Computed values

formula  space group  system  functional  remark  result
α-cristobalite SiO$_2$(101) surface with 4.9 single silanol groups per nm²  -  band of the O-H stretch of OH bonded to Si (one mode per cell) at the reacting site before the step O-SiH3* + H2O → O-SiH2(OH)* + H2 (earlier: SiH3(NiPr2) binds at O-H and loses NiPr2 as HNiPr2), A$_{cell}$ = 1.6 nm²  rev-vdW-DF2  such values missed their lab check in r2SCAN+rVV10  ν̃_harm 3631 cm-1
beta-Ga2O3  C2/m  Si on Ga's site next to interstitial H, charge 0, at a 4-fold site of Ga, C1 symmetry, local vibrational mode: the highest of 5, mainly a stretch of Si-H  RPBE at r²SCAN's lattice  rough, as the stretch pulls hard on its neighbours  ν$_{harm}$ 1916 cm-1
NH$_2$/NH-terminated β-Si$_3$N$_4$(0001) (6.0 NH$_2$ nm⁻², 6.0 NH nm⁻²)  -  loss peak (mostly the scissor of NH2 bonded to Si) in the infrared difference spectrum (after less before, reacting groups only, field normal to the surface, 20 cm-1 line width) of the step N-H* + SiMe2(NMe2)2 → N-SiMe2(NMe2)* + HNMe2, A$_{cell}$ = 1.5 nm²  r²SCAN+rVV10  such values missed their lab check in r2SCAN+rVV10; the product may have lower forms  ν̃_harm 1530 cm-1
monoclinic HfO2  P21/c  C on O's site next to Sr on Hf's site, charge +2, at a 3-fold site of O, C1 symmetry, local vibrational mode: the 3rd highest of 3, mostly of atoms other than the defect's C  HSE06 at r²SCAN's lattice  its lab check passed, but had no case like this; may lie within the host's longitudinal optical band  ν$_{harm}$ 869 cm-1
Si(100)-(2×1), with one OH and one H on each dimer, and every OH on the same side of the row  -  band of the antisymmetric C-H stretch of CH2 bonded to C and N (mixed with the antisymmetric C-H stretch of CH3 bonded to N; the higher in wavenumber of 2 such; one mode per cell) at the reacting site after the step O-H* + Hf(NEtMe)4 → O-Hf(NEtMe)3* + HNEtMe, 1.2 nm² cell  r²SCAN+rVV10  the product may have lower forms  ν̃_harm 2997 cm-1; band position with Morse anharmonic correction 2864 cm-1; harmonic freq. (deuterated, H → D) 2221 cm-1
alpha-Al2O3  R-3c  interstitial H, charge -1, S6 symmetry, local vibrational mode: the highest of 2, an asymmetric Al-H-Al stretch  PBEsol at r²SCAN's lattice  rough, as the stretch pulls hard on its neighbours  ν$_{harm}$ 2121 cm-1
monoclinic ZrO$_2$  -  defect pair of interstitial H and interstitial O, charge +1, at a 3-fold site of O, C1 symmetry, local vibrational mode: the highest of 3, mainly a stretch of O-H  PBEsol at r²SCAN's lattice  -  ν$_{harm}$ 3327 cm-1
gaseous H2S⁺  -  doublet, cation of: hydrogen sulfide  ωB97X-D3(BJ)  -  harmonic vibrational wavenumber (mode 1 of 3, in increasing order) 1199 cm-1; harmonic vibrational wavenumber (mode 2 of 3, in increasing order) 2640 cm-1; harmonic vibrational wavenumber (mode 3 of 3, in increasing order) 2643 cm-1
hexagonal BN  -  defect pair of a N-on-B antisite defect and interstitial H, at the measured lattice, charge +1, C3v symmetry, local vibrational mode: the only one, mainly a stretch of N-H  RPBE  -  ν$_{harm}$ 2823 cm-1
hydroxylated bixbyite-phase In$_2$O$_3$(111) with 3.4 × 10¹⁴ bridging OH per cm²  -  band of the bend of OH bonded to three In (the lower in wavenumber of 2 such; one mode per cell) at the reacting site before the step O-H* + MoO2Cl2 → O-MoO2Cl* + HCl, A$_{cell}$ = 1.8 nm²  DFT-PBEsol  such values missed their lab check in r2SCAN+rVV10  ν̃_harm 572 cm-1
AlN(10$\bar{1}$0) surface with each top-layer Al capped by one NH$_2$ and each top-layer N by one H  -  band of the Si-N stretch of NH bonded to Al and Si (mixed with the skeletal bend at Si bonded to three C and N; bend of NH bonded to three Al; one mode per cell) at the reacting site after the step N-H* + SiMe3(NMe2) → N-SiMe3* + HNMe2, A$_{cell}$ = 0.9 nm²  r²SCAN+rVV10  the product may have lower forms  ν̃_harm 927 cm-1
zircon-type HfSiO$_4$  -  defect pair of F on the O site and a Si-on-Hf antisite defect, charge -1, C1 symmetry, local vibrational mode: the only one, mainly a stretch of Si-F, in a phonon gap  PBEsol at r²SCAN's lattice  its lab check passed, but had no case like this  ν$_{harm}$ 796 cm-1
hydroxylated WZ ZnO(10$\bar{1}$0) (per nm²: 3.0 terminal OH, 3.0 μ-OH, 3.0 H$_2$O)  -  band of the symmetric O-H stretch of hydrogen-bonded OH2 bonded to Zn (4 modes per cell), A$_{cell}$ = 1.3 nm²  DFT-PBEsol  such values missed their lab check in r2SCAN+rVV10  intensity-weighted mean harmonic frequency 2778 cm-1
HfZrO4  Pc  Sc on Hf's site next to interstitial H, polar orthorhombic phase, Hf and Zr in alternate (001) planes, charge +1, C1 symmetry, local vibrational mode: the 3rd highest of 3, a bend or wag of H across its bond to O  DFT-r2SCAN  may lie within the host's longitudinal optical band  ν$_{harm}$ 822 cm-1; ω$_{harm}$ (¹⁶O→¹⁸O, one O at 0.98 Å from defect H) 820 cm-1
Ge(100)-(2×1), with one OH and one H on each dimer, and every OH on the same side of the row  -  band of the rock of CH3 bonded to Si (mixed with the antisymmetric Si-C stretch of CH3 bonded to Si; the 3rd highest in wavenumber of 3 such; 3 modes per cell) at the reacting site after the step O-H* + SiMe3(NMe2) → O-SiMe3* + HNMe2, 1.3 nm² cell  r²SCAN+rVV10  the product may have lower forms  intensity-weighted mean harmonic frequency 686 cm-1; harmonic freq. (deuterated, H → D) 547 cm-1
4H-SiC  -  defect pair of interstitial C and interstitial O, 4H polytype, charge 0, C1 symmetry, local vibrational mode: the 3rd highest of 6, shared by the defect's C and O  DFT-r2SCAN  -  ν$_{harm}$ 1020 cm-1; harmonic wavenumber ν̃ with the defect's carbon-12 atom replaced by carbon-13 1016 cm-1; harmonic wavenumber after ¹⁶O → ¹⁸O isotopic substitution of the defect's oxygen 993 cm-1; harmonic frequency with ¹³C replacing one ¹²C atom 1.48 Å from the defect's O 1012 cm-1
gaseous CHBr2  -  name: dibromomethyl radical  ωB97X-D3(BJ)  -  harmonic vibrational wavenumber (mode 1 of 6, in increasing order) 188 cm-1; harmonic vibrational wavenumber (mode 2 of 6, in increasing order) 350 cm-1; harmonic vibrational wavenumber (mode 3 of 6, in increasing order) 642 cm-1; harmonic vibrational wavenumber (mode 4 of 6, in increasing order) 827 cm-1; harmonic vibrational wavenumber (mode 5 of 6, in increasing order) 1203 cm-1; harmonic vibrational wavenumber (mode 6 of 6, in increasing order) 3261 cm-1
GaAs(110) surface with each top-layer Ga capped by one OH and each top-layer As by one H  -  band of the bend of OH bonded to Ga (6 modes per cell), A$_{cell}$ = 1.4 nm²  r²SCAN+rVV10  -  intensity-weighted mean harmonic frequency 856 cm-1; harmonic freq. (deuterated, H → D) 606 cm-1
gaseous TaI2⁺  -  triplet, cation of: tantalum diiodide  ωB97X-D3(BJ)  -  harmonic vibrational wavenumber (mode 1 of 3, in increasing order) 46 cm-1; harmonic vibrational wavenumber (mode 2 of 3, in increasing order) 242 cm-1; harmonic vibrational wavenumber (mode 3 of 3, in increasing order) 278 cm-1
zinc-blende InP  F-43m  P on In's site, charge +2, Td symmetry, local vibrational mode: the 2nd highest of 2 found about its light atoms, mostly of atoms other than the defect's P, 3-fold degenerate, in a phonon gap  RPBE at r²SCAN's lattice  its lab check passed, but had no case like this; further local modes may be missing  ω$_{harm}$ (64-site cell, 1 k-point) 258 cm-1
gaseous SnFI⁺  -  doublet, cation of: fluoroiodotin  ωB97X-D3(BJ)  -  harmonic vibrational wavenumber (mode 1 of 3, in increasing order) 73 cm-1; harmonic vibrational wavenumber (mode 2 of 3, in increasing order) 152 cm-1; harmonic vibrational wavenumber (mode 3 of 3, in increasing order) 637 cm-1
gaseous BOF2  -  name: difluorooxoboron  ωB97X-D3(BJ)  -  harmonic vibrational wavenumber (mode 1 of 6, in increasing order) 379 cm-1; harmonic vibrational wavenumber (mode 2 of 6, in increasing order) 457 cm-1; harmonic vibrational wavenumber (mode 3 of 6, in increasing order) 664 cm-1; harmonic vibrational wavenumber (mode 4 of 6, in increasing order) 880 cm-1; harmonic vibrational wavenumber (mode 5 of 6, in increasing order) 1443 cm-1; harmonic vibrational wavenumber (mode 6 of 6, in increasing order) 1446 cm-1
bare Ru(0001)  -  band of the skeletal bend at N bonded to two C, Hf and Ru (mixed with the rock of CH3 bonded to N; the higher in wavenumber of 2 such; 2 modes per cell) at the reacting site after the step Hf(NMe2)4 → Hf(NMe2)3* + NMe2*, 1.0 nm² cell  rev-vdW-DF2  such values missed their lab check in r2SCAN+rVV10; the product may have lower forms  intensity-weighted mean harmonic frequency 504 cm-1
InGaZnO4  P2/m  interstitial N, Ga and Zn ordered in rows, charge +2, C1 symmetry, local vibrational mode: the 3rd highest of 3 found about its light atoms, mostly of atoms other than the defect's N  HSE06 at r²SCAN's lattice  its lab check passed, but had no case like this; further local modes may be missing  ν$_{harm}$ 787 cm-1